Computed values

## m-hafnia, Hf-site Tc, spin-polarized, total moment 2 μB at charge state +1 and 3 μB at charge state 0
HISS results
remark: from an extrapolated curve; such barriers missed their lab check, and real ones can be far lower
classical capture barrier from the configuration-coordinate curves (electron capture at charge +1): 1.69 eV